Computed values

intermetallic TiMoIr3Co3 (space group P-4m2) by SevenNet-0 (machine-learned potential) -> bulk modulus 229 GPa